Calculated properties

[r2SCAN] Hf2CN4 (P-3m1, no. 164): volume per atom = 12.3 Å³/atom
[DD-r2SCANH with spin-orbit coupling] Sc2CdO4 (Pnma, no. 62): calculated bandgap energy = 5.11 eV